Sb2Ga2Se3Te3 (P2/m), +5.4% shear strain between [010] and [100] by r2SCAN+D3(BJ) → mean distance to the closest neighbouring atom 2.688 Å, shortest Ga–neighbor distance in the first coordination shell 2.541 Å, longest Ga bond length in the first coordination shell 3.046 Å
rhombohedral Pb3ZnSnS5 (R3m, rhombohedral), in the unit cell of Pb3CdSnS5 by DFT-HSE06 → mean distance to the closest neighbouring atom 2.770 Å, average nearest-neighbor distance at the 6-coordinate Zn site 2.737 Å
Mn3Ru3Pt2Ni2 (P4mm), on the lattice of Mn3Fe3Pt2Ni2 by DFT-PBEsol → mean distance to the closest neighbouring atom 2.498 Å, avg. 1NN shell distance (Ru site) 2.658 Å
tetragonal Sc6In2CN (P4/mmm, tetragonal), +2.25% [110]/[001] shear strain by DFT-r2SCAN → mean distance to the closest neighbouring atom 2.429 Å, shortest C–neighbor distance in the first coordination shell 2.254 Å, longest C bond length in the first coordination shell 2.266 Å
O3-NaCoO2 (R-3m), +1% uniaxial strain along [1-100], other dimensions held by DFT-PBEsol → mean distance to the closest neighbouring atom 2.026 Å, shortest Co–neighbor distance in the first coordination shell 1.928 Å, longest Co bond length in the first coordination shell 1.936 Å
monoclinic C26H16O2 (P21/c, monoclinic), +3% equibiaxial strain in (010), other strain components zero by r2SCAN+D3(BJ) → mean distance to the closest neighbouring atom 1.164 Å, shortest C–neighbor distance in the first coordination shell 1.077 Å, longest C bond length in the first coordination shell 1.446 Å
monoclinic W4Se5S3 (Cm, monoclinic), +1.5% strain along [010], no Poisson relaxation by r2SCAN+D3(BJ) → mean distance to the closest neighbouring atom 2.456 Å, shortest S–neighbor distance in the first coordination shell 2.397 Å, longest S bond length in the first coordination shell 2.418 Å
trigonal CsScMnCl6 (P312, trigonal), in the unit cell of CsScMnBr6 by DFT-HSE06 → mean distance to the closest neighbouring atom 2.692 Å, average nearest-neighbor distance at the 2-coordinate Cl site 2.581 Å
monoclinic Sc6GeTe3Se2 (C2/m, monoclinic), in the unit cell of Y6GeTe3Se2 by DFT-PBEsol → mean distance to the closest neighbouring atom 2.837 Å, average nearest-neighbor distance at the 6-coordinate Sc site 2.967 Å
TaS2, two-dimensional crystal, uniaxially strained in-plane by +2.4%, normal to a shortest lattice vector by DFT-r2SCAN → mean distance to the closest neighbouring atom 2.473 Å, thickness between the outermost atoms 3.084 Å, shortest Ta–neighbor distance in the first coordination shell 2.473 Å, longest Ta bond length in the first coordination shell 2.497 Å, in-plane transverse strain -0.735 %
tetragonal Mg7MnO8 (P4/mmm, tetragonal), +1% strain along [110], no Poisson relaxation by DFT-r2SCAN → mean distance to the closest neighbouring atom 2.098 Å, shortest O–neighbor distance in the first coordination shell 2.046 Å, longest O bond length in the first coordination shell 2.189 Å
alpha-As2Te3 (C2/m, monoclinic), +1.5% [001]/[010] shear strain by r2SCAN+D3(BJ) → mean distance to the closest neighbouring atom 2.705 Å, shortest Te–neighbor distance in the first coordination shell 2.642 Å, longest Te bond length in the first coordination shell 3.306 Å
orthorhombic Mg2TiSiN4 (Pmn21, orthorhombic), +1.5% equibiaxial strain in (001), other strain components zero by DFT-HSE06 → mean distance to the closest neighbouring atom 1.854 Å, shortest Mg–neighbor distance in the first coordination shell 2.058 Å, longest Mg bond length in the first coordination shell 2.148 Å
V2O5 (Pbam), +1.5% shear strain between [010] and [001] by DFT-r2SCAN → mean distance to the closest neighbouring atom 1.694 Å, shortest O–neighbor distance in the first coordination shell 1.630 Å, longest O bond length in the first coordination shell 1.802 Å
tetragonal Sr2AlNbO6 (P4/mmm, tetragonal), +2% strain along [001], no Poisson relaxation by DFT-HSE06 → mean distance to the closest neighbouring atom 2.090 Å, shortest Nb–neighbor distance in the first coordination shell 1.960 Å, longest Nb bond length in the first coordination shell 1.964 Å
rhombohedral Al3S2 (R-3m, rhombohedral), in the unit cell of Al3Se2 by DFT-r2SCAN → mean distance to the closest neighbouring atom 2.579 Å, average nearest-neighbor distance at the 6-coordinate S site 2.683 Å